| Compound | Symmetry | Case | Theory | Result |
|---|---|---|---|---|
| Ca1 O6 Sn1 Te1 | No. 163 | - | HSE06 | computed lowest direct bandgap 4.80 eV |
| NaTi7V7O24(SO4) | P1 | - | r²SCAN+U | volume 11.7 A^3/atom |
| perovskite-type YRh3B | - | - | PBEsol | E_form -0.78 eV per atom |
| titanium tantalum sulfide TiTa3S6 | No. 182 | - | r²SCAN+rVV10 | volume 17.8 A^3/atom |
| YAgTe2 | P-3m1 | - | r²SCAN+rVV10 | volume 30.8 A^3/atom |
| C3 O1 Zr4 | No. 221 | (1 0 0) surface | r2SCAN | specific surface energy 1.57 J/m^2 |
| magnesium platinum boride Mg3Pt5B | No. 189 | - | r2SCAN | volume 14.6 A^3/atom |
| Ni-Zn-Ga compound Ni4ZnGa3 | No. 65 | - | r2SCAN | shear modulus 47 GPa; Young's modulus E 130 GPa |